Relaxed structures from a DFT study of Pd on W's site at the ⟨100⟩ edge dislocation in W (Im-3m)

They can include metastable forms and reference structures, such as a clean host or a free molecule. Learned potentials proposed many of the starting structures, and made any amorphous part.

The defect in the dipole's cell (PdW587), relaxed in PBEsol with the first 380 atoms held:
588
Lattice="33.445 0 0 0.0809 31.2054 2.2307 0 0 8.9226" pbc="T T T"
W 2.45 0.112 2.232
W 15.821 0.064 2.232
W 5.795 0.27 2.232
W 12.425 0.322 2.232
W 9.115 0.389 2.233
W 24.232 1.835 2.231
W 20.968 1.888 2.232
W 27.504 1.912 2.231
W 30.802 2.045 2.232
W 17.658 2.068 2.232
W 0.664 2.185 2.232
W 3.999 2.333 2.232
W 14.274 2.309 2.232
W 7.396 2.539 2.232
W 10.779 2.627 2.232
W 22.636 4.068 2.231
W 25.859 4.076 2.231
W 19.402 4.161 2.232
W 29.096 4.163 2.231
W 16.137 4.323 2.232
W 32.348 4.284 2.231
W 2.171 4.414 2.232
W 12.809 4.541 2.233
W 5.481 4.56 2.232
W 8.957 4.834 2.232
W 21.084 6.326 2.231
W 24.266 6.288 2.231
W 27.449 6.329 2.231
W 17.896 6.437 2.232
W 30.641 6.422 2.231
W 0.392 6.541 2.232
W 14.69 6.59 2.232
W 3.595 6.667 2.232
W 11.393 6.681 2.233
W 6.807 6.814 2.232
W 22.718 8.534 2.231
W 25.854 8.534 2.232
W 19.59 8.608 2.232
W 28.993 8.598 2.231
W 16.487 8.743 2.232
W 32.126 8.707 2.232
W 1.792 8.837 2.232
W 13.454 8.913 2.232
W 4.85 8.987 2.232
W 7.802 9.185 2.233
W 10.563 9.183 2.232
W 21.205 10.814 2.231
W 24.3 10.77 2.231
W 27.401 10.803 2.231
W 18.135 10.932 2.232
W 30.495 10.9 2.231
W 0.12 11.032 2.232
W 15.109 11.109 2.232
W 3.159 11.185 2.232
W 12.132 11.34 2.232
W 6.156 11.366 2.233
W 9.147 11.52 2.232
W 31.969 13.237 2.232
W 1.557 13.392 2.232
W 13.679 13.516 2.232
W 4.576 13.559 2.232
W 7.603 13.698 2.233
W 10.657 13.694 2.232
W 33.437 15.603 2.232
W 3.022 15.76 2.233
W 6.063 15.893 2.233
W 9.124 15.944 2.233
W 12.184 15.875 2.233
W 1.46 17.969 2.232
W 4.512 18.101 2.233
W 7.584 18.179 2.233
W 10.661 18.172 2.233
W 2.935 20.306 2.233
W 6.028 20.403 2.233
W 9.13 20.437 2.233
W 1.303 22.499 2.233
W 4.436 22.608 2.233
W 7.576 22.673 2.232
W 10.712 22.672 2.233
W 2.789 24.784 2.233
W 5.981 24.877 2.233
W 9.164 24.918 2.233
W 1.082 26.922 2.233
W 4.334 27.044 2.233
W 7.571 27.131 2.233
W 10.794 27.138 2.233
W 32.765 29.021 2.232
W 2.628 29.161 2.232
W 5.926 29.295 2.233
W 12.462 29.318 2.232
W 9.198 29.371 2.233
W 30.98 31.095 2.232
W 0.782 0.036 4.463
W 4.119 0.189 4.463
W 14.101 0.205 4.463
W 7.46 0.346 4.463
W 10.766 0.388 4.463
W 22.601 1.844 4.462
W 25.863 1.861 4.462
W 19.317 1.969 4.462
W 29.15 1.976 4.462
W 32.454 2.115 4.462
W 15.971 2.182 4.463
W 2.324 2.257 4.463
W 5.684 2.424 4.463
W 12.457 2.529 4.462
W 9.075 2.605 4.463
W 21.022 4.102 4.462
W 24.245 4.059 4.462
W 27.475 4.113 4.462
W 17.77 4.238 4.462
W 30.719 4.221 4.462
W 0.532 4.348 4.462
W 14.488 4.428 4.463
W 3.808 4.481 4.462
W 7.179 4.674 4.463
W 10.594 4.912 4.462
W 22.674 6.297 4.462
W 25.855 6.3 4.462
W 19.489 6.374 4.462
W 29.042 6.37 4.462
W 16.29 6.512 4.463
W 32.237 6.48 4.462
W 1.988 6.603 4.462
W 5.187 6.731 4.463
W 13.061 6.655 4.463
W 8.479 6.904 4.462
W 24.284 8.525 4.462
W 21.151 8.563 4.462
W 27.423 8.559 4.462
W 30.56 8.65 4.462
W 18.032 8.67 4.462
W 0.24 8.77 4.463
W 14.951 8.826 4.463
W 3.329 8.908 4.463
W 11.968 9.009 4.462
W 6.335 9.067 4.464
W 9.197 9.36 4.463
W 22.75 10.782 4.462
W 25.85 10.777 4.462
W 28.95 10.845 4.462
W 19.666 10.865 4.462
W 16.614 11.014 4.463
W 32.033 10.962 4.462
W 1.644 11.107 4.463
W 13.614 11.212 4.463
W 4.661 11.273 4.463
W 7.637 11.475 4.463
W 10.658 11.481 4.463
W 30.446 13.166 4.462
W 0.043 13.313 4.463
W 15.179 13.408 4.463
W 3.068 13.475 4.463
W 6.085 13.639 4.463
W 12.176 13.619 4.463
W 9.13 13.722 4.463
W 31.923 15.524 4.463
W 1.507 15.683 4.463
W 4.54 15.831 4.463
W 13.7 15.797 4.463
W 7.59 15.933 4.464
W 10.656 15.926 4.463
W 33.387 17.894 4.463
W 2.984 18.04 4.463
W 12.194 18.133 4.463
W 6.046 18.15 4.464
W 9.123 18.187 4.464
W 1.396 20.244 4.463
W 4.48 20.361 4.463
W 7.579 20.429 4.463
W 10.68 20.424 4.464
W 2.869 22.557 4.463
W 6.007 22.647 4.463
W 9.146 22.681 4.463
W 1.193 24.726 4.463
W 4.387 24.836 4.464
W 7.574 24.906 4.463
W 10.756 24.91 4.463
W 32.898 26.858 4.463
W 2.711 26.986 4.463
W 5.955 27.093 4.463
W 9.185 27.148 4.463
W 12.408 27.104 4.463
W 0.975 29.091 4.463
W 4.28 29.231 4.463
W 14.113 29.237 4.463
W 7.566 29.345 4.463
W 10.829 29.363 4.463
W 29.31 31.017 4.463
W 32.647 31.17 4.463
W 2.45 0.112 6.693
W 15.821 0.064 6.694
W 5.795 0.27 6.694
W 12.425 0.322 6.694
W 9.115 0.389 6.694
W 24.232 1.835 6.693
W 20.968 1.888 6.693
W 27.504 1.912 6.693
W 30.802 2.045 6.693
W 17.658 2.068 6.693
W 0.664 2.185 6.693
W 3.999 2.333 6.693
W 14.274 2.309 6.694
W 7.396 2.539 6.694
W 10.779 2.627 6.694
W 22.636 4.068 6.693
W 25.859 4.076 6.693
W 19.402 4.161 6.693
W 29.096 4.163 6.693
W 16.137 4.323 6.693
W 32.348 4.284 6.693
W 2.171 4.414 6.693
W 12.809 4.541 6.694
W 5.481 4.56 6.694
W 8.957 4.834 6.694
W 21.084 6.326 6.693
W 24.266 6.288 6.693
W 27.449 6.329 6.693
W 17.896 6.437 6.693
W 30.641 6.422 6.693
W 0.392 6.541 6.693
W 14.69 6.59 6.693
W 3.595 6.667 6.693
W 11.393 6.681 6.694
W 6.807 6.814 6.693
W 22.718 8.534 6.693
W 25.854 8.534 6.693
W 19.59 8.608 6.693
W 28.993 8.598 6.693
W 16.487 8.743 6.693
W 32.126 8.707 6.693
W 1.792 8.837 6.693
W 13.454 8.913 6.693
W 4.85 8.987 6.694
W 7.802 9.185 6.694
W 10.563 9.183 6.694
W 21.205 10.814 6.693
W 24.3 10.77 6.692
W 27.401 10.803 6.693
W 18.135 10.932 6.693
W 30.495 10.9 6.693
W 0.12 11.032 6.693
W 15.109 11.109 6.693
W 3.159 11.185 6.693
W 12.132 11.34 6.693
W 6.156 11.366 6.694
W 9.147 11.52 6.694
W 31.969 13.237 6.693
W 1.557 13.392 6.693
W 13.679 13.516 6.694
W 4.576 13.559 6.694
W 7.603 13.698 6.694
W 10.657 13.694 6.694
W 33.437 15.603 6.694
W 3.022 15.76 6.694
W 6.063 15.893 6.694
W 9.124 15.944 6.694
W 12.184 15.875 6.694
W 1.46 17.969 6.694
W 4.512 18.101 6.694
W 7.584 18.179 6.694
W 10.661 18.172 6.694
W 2.935 20.306 6.694
W 6.028 20.403 6.694
W 9.13 20.437 6.694
W 1.303 22.499 6.694
W 4.436 22.608 6.694
W 7.576 22.673 6.694
W 10.712 22.672 6.694
W 2.789 24.784 6.694
W 5.981 24.877 6.694
W 9.164 24.918 6.694
W 1.082 26.922 6.694
W 4.334 27.044 6.694
W 7.571 27.131 6.694
W 10.794 27.138 6.694
W 32.765 29.021 6.693
W 2.628 29.161 6.694
W 5.926 29.295 6.694
W 12.462 29.318 6.694
W 9.198 29.371 6.694
W 30.98 31.095 6.693
W 0.782 0.036 8.924
W 4.119 0.189 8.924
W 14.101 0.205 8.925
W 7.46 0.346 8.925
W 10.766 0.388 8.925
W 22.601 1.844 8.924
W 25.863 1.861 8.924
W 19.317 1.969 8.924
W 29.15 1.976 8.924
W 32.454 2.115 8.924
W 15.971 2.182 8.924
W 2.324 2.257 8.924
W 5.684 2.424 8.925
W 12.457 2.529 8.924
W 9.075 2.605 8.925
W 21.022 4.102 8.924
W 24.245 4.059 8.924
W 27.475 4.113 8.924
W 17.77 4.238 8.924
W 30.719 4.221 8.924
W 0.532 4.348 8.924
W 14.488 4.428 8.925
W 3.808 4.481 8.924
W 7.179 4.674 8.924
W 10.594 4.912 8.924
W 22.674 6.297 8.924
W 25.855 6.3 8.924
W 19.489 6.374 8.924
W 29.042 6.37 8.923
W 16.29 6.512 8.924
W 32.237 6.48 8.924
W 1.988 6.603 8.924
W 5.187 6.731 8.925
W 13.061 6.655 8.925
W 8.479 6.904 8.924
W 24.284 8.525 8.924
W 21.151 8.563 8.924
W 27.423 8.559 8.924
W 30.56 8.65 8.924
W 18.032 8.67 8.924
W 0.24 8.77 8.924
W 14.951 8.826 8.924
W 3.329 8.908 8.924
W 11.968 9.009 8.924
W 6.335 9.067 8.925
W 9.196 9.36 8.925
W 22.75 10.782 8.924
W 25.85 10.777 8.924
W 28.95 10.845 8.924
W 19.666 10.865 8.924
W 16.614 11.014 8.925
W 32.033 10.962 8.924
W 1.644 11.107 8.925
W 13.614 11.212 8.924
W 4.661 11.273 8.925
W 7.637 11.475 8.925
W 10.658 11.481 8.925
W 30.446 13.166 8.924
W 0.043 13.313 8.925
W 15.179 13.408 8.924
W 3.068 13.475 8.924
W 6.085 13.639 8.925
W 12.176 13.619 8.925
W 9.13 13.722 8.925
W 31.923 15.524 8.924
W 1.507 15.683 8.924
W 4.54 15.831 8.924
W 13.7 15.797 8.924
W 7.59 15.933 8.924
W 10.656 15.926 8.924
W 33.387 17.894 8.923
W 2.984 18.04 8.924
W 12.194 18.133 8.924
W 6.046 18.15 8.924
W 9.123 18.187 8.924
W 1.396 20.244 8.924
W 4.48 20.361 8.924
W 7.579 20.429 8.924
W 10.68 20.424 8.924
W 2.869 22.557 8.924
W 6.007 22.647 8.924
W 9.146 22.681 8.924
W 1.193 24.726 8.924
W 4.387 24.836 8.924
W 7.574 24.906 8.924
W 10.756 24.91 8.924
W 32.898 26.858 8.924
W 2.711 26.986 8.924
W 5.955 27.093 8.924
W 9.185 27.148 8.924
W 12.408 27.104 8.924
W 0.975 29.091 8.924
W 4.28 29.231 8.924
W 14.113 29.237 8.924
W 7.566 29.345 8.924
W 10.829 29.363 8.924
W 29.31 31.017 8.923
W 32.647 31.17 8.924
W 22.77 13.034 2.231
W 25.847 13.028 2.231
W 19.71 13.134 2.232
W 28.917 13.108 2.231
W 16.683 13.307 2.232
W 21.246 15.329 2.231
W 24.308 15.262 2.231
W 27.367 15.317 2.231
W 30.407 15.45 2.232
W 18.221 15.505 2.232
W 15.21 15.704 2.232
W 22.774 17.506 2.231
W 25.821 17.517 2.231
W 19.757 17.697 2.231
W 28.847 17.652 2.232
W 31.869 17.817 2.232
W 16.752 17.904 2.232
W 13.722 18.074 2.232
W 24.252 19.712 2.231
W 21.327 19.88 2.232
W 27.246 19.859 2.231
W 30.258 20.025 2.232
W 18.339 20.107 2.232
W 33.305 20.175 2.232
W 15.303 20.278 2.232
W 12.227 20.393 2.232
W 25.547 22.044 2.231
Pd 22.834 22.219 2.231
W 28.548 22.221 2.232
W 20.046 22.305 2.232
W 31.628 22.369 2.232
W 16.969 22.463 2.231
W 13.846 22.598 2.232
W 26.623 24.387 2.232
W 29.834 24.535 2.232
W 18.749 24.615 2.232
W 22.104 24.647 2.231
W 33.037 24.664 2.232
W 15.538 24.765 2.232
W 12.347 24.88 2.232
W 24.563 26.381 2.232
W 27.956 26.642 2.232
W 20.595 26.689 2.231
W 31.26 26.79 2.232
W 17.294 26.88 2.232
W 14.029 27.043 2.232
W 22.665 28.568 2.231
W 26.052 28.678 2.232
W 19.133 28.906 2.231
W 29.434 28.875 2.232
W 15.769 29.137 2.232
W 24.315 30.816 2.231
W 21.007 30.879 2.232
W 27.638 30.94 2.232
W 17.604 31.144 2.232
W 22.893 26.25 4.434
W 24.308 13.018 4.461
W 21.236 13.072 4.462
W 27.384 13.059 4.462
W 18.192 13.212 4.462
W 22.775 15.276 4.462
W 25.841 15.274 4.461
W 19.728 15.406 4.46
W 28.889 15.379 4.463
W 16.715 15.605 4.463
W 24.299 17.485 4.462
W 21.254 17.58 4.463
W 27.338 17.577 4.46
W 30.357 17.735 4.462
W 18.256 17.805 4.46
W 15.241 17.997 4.462
W 22.769 19.703 4.47
W 25.777 19.746 4.462
W 28.756 19.94 4.459
W 19.827 19.998 4.458
W 31.779 20.1 4.462
W 16.823 20.194 4.459
W 13.767 20.341 4.463
W 24.188 21.847 4.461
W 27.063 22.145 4.458
W 21.468 22.192 4.515
W 30.091 22.297 4.463
W 18.494 22.383 4.461
W 33.187 22.435 4.462
W 15.405 22.536 4.463
W 12.281 22.643 4.462
W 24.975 24.291 4.477
W 28.245 24.471 4.462
W 20.391 24.559 4.458
W 31.441 24.601 4.463
W 17.144 24.692 4.46
W 13.942 24.831 4.462
W 26.265 26.531 4.466
W 29.624 26.723 4.462
W 18.933 26.777 4.467
W 15.659 26.966 4.463
W 24.367 28.601 4.46
W 20.976 28.667 4.459
W 27.753 28.784 4.462
W 31.107 28.95 4.462
W 17.454 29.024 4.464
W 22.664 30.813 4.462
W 25.972 30.863 4.463
W 19.33 31 4.463
W 22.77 13.032 6.693
W 25.847 13.028 6.693
W 19.71 13.133 6.693
W 28.918 13.106 6.693
W 16.682 13.305 6.693
W 21.246 15.328 6.693
W 24.307 15.261 6.693
W 27.367 15.317 6.692
W 30.407 15.448 6.693
W 18.219 15.504 6.693
W 15.21 15.703 6.693
W 22.774 17.507 6.693
W 25.826 17.511 6.692
W 19.75 17.685 6.693
W 28.848 17.653 6.693
W 31.869 17.816 6.693
W 16.748 17.903 6.693
W 13.721 18.073 6.693
W 24.281 19.687 6.693
W 27.262 19.846 6.693
W 21.29 19.852 6.693
W 30.263 20.022 6.693
W 18.325 20.096 6.693
W 33.307 20.174 6.693
W 15.299 20.275 6.693
W 12.226 20.392 6.693
W 22.862 21.986 6.693
W 25.621 22.032 6.692
W 28.575 22.217 6.693
W 19.962 22.292 6.693
W 31.635 22.367 6.693
W 16.941 22.462 6.693
W 13.84 22.597 6.694
W 26.628 24.392 6.693
W 22.054 24.525 6.692
W 29.834 24.537 6.693
W 18.744 24.616 6.693
W 33.037 24.664 6.694
W 15.536 24.767 6.693
W 12.347 24.88 6.694
W 24.489 26.376 6.693
W 27.957 26.648 6.693
W 20.636 26.666 6.693
W 31.261 26.791 6.693
W 17.291 26.881 6.693
W 14.027 27.044 6.693
W 22.66 28.568 6.693
W 26.042 28.67 6.693
W 19.154 28.896 6.693
W 29.435 28.874 6.693
W 15.77 29.137 6.693
W 24.315 30.816 6.693
W 21.008 30.878 6.693
W 27.636 30.938 6.693
W 17.609 31.141 6.693
W 24.308 13.019 8.924
W 21.236 13.072 8.924
W 27.384 13.059 8.923
W 18.192 13.212 8.924
W 22.775 15.277 8.923
W 25.841 15.274 8.924
W 19.728 15.407 8.925
W 28.889 15.379 8.923
W 16.715 15.605 8.923
W 24.3 17.485 8.923
W 21.254 17.581 8.923
W 27.338 17.577 8.925
W 30.357 17.735 8.924
W 18.256 17.805 8.926
W 15.241 17.997 8.925
W 22.769 19.703 8.916
W 25.776 19.746 8.923
W 28.756 19.94 8.927
W 19.827 19.997 8.928
W 31.78 20.1 8.924
W 16.823 20.194 8.927
W 13.767 20.342 8.924
W 24.186 21.847 8.924
W 27.063 22.145 8.926
W 21.466 22.191 8.873
W 30.091 22.297 8.923
W 18.493 22.383 8.926
W 33.186 22.435 8.925
W 15.404 22.536 8.924
W 12.28 22.643 8.925
W 24.975 24.291 8.91
W 28.245 24.471 8.924
W 20.391 24.559 8.928
W 31.441 24.601 8.924
W 17.144 24.692 8.926
W 13.942 24.831 8.924
W 26.265 26.531 8.92
W 29.624 26.723 8.924
W 18.933 26.777 8.918
W 15.659 26.966 8.924
W 24.367 28.601 8.925
W 20.975 28.667 8.928
W 27.752 28.784 8.924
W 31.107 28.95 8.924
W 17.454 29.025 8.921
W 22.664 30.813 8.924
W 25.972 30.863 8.923
W 19.33 31 8.922
W 22.893 26.25 8.954
